{"compound": "(103)-oriented tantalum arsenide surface", "space_group": "I4_1md", "method": "RPBE", "remark": "on the As side of (103), C next to As and Ta, O to Ta, at a higher saddle than the lowest, with the bond at 1.30 Å", "RPBE energy of the CO2 dissociation transition state relative to the gas-phase molecule and clean surface [eV]": 0.68}
{"compound": "(110)-oriented ordered InSb0.5P0.5 surface", "space_group": "I-42d", "method": "RPBE", "remark": "on (110), C nearest to In, O to P, at a higher saddle than the lowest, with the bond at 1.76 Å", "RPBE energy of the CO2 dissociation transition state relative to the gas-phase molecule and clean surface [eV]": 1.88}